Computed values

When the La-Sc-Pt-Zn compound LaScPt₂Zn [I4̄m2] is calculated with DFT-r2SCAN, the rigidity modulus is 17.6 GPa, the E is 50.1 GPa, the negative ratio of transverse to axial strain is 0.42, the mass per unit volume is 10.2 g cm⁻³, the bulk modulus is 108 GPa and the elastic anisotropy index Aᵁ is 2.1.
When La₂MnPd₄Ge₃ (lanthanum manganese palladium germanide) [P4̄m2] is calculated with DFT-r2SCAN, the log-log slope of magnetic moment versus volume is 0.32 and the bulk modulus is 111 GPa.
When C₁₆H₁₇ClO₆ [C2] is calculated with r2SCAN+rVV10 shifted to the HSE06 gap, the refractive index in the long-wavelength limit is 1.69, the optical permittivity ε_opt is 2.86, the RI at 589 nm is 1.72, the optical anisotropy Δn in the long-wavelength limit is 0.143, the birefringence at 589 nm is 0.159 and the ν_d is 30.
When TlAgCaF6 [P42nm] is calculated with DFT-HSE06, the computed bandgap is 2.6 eV.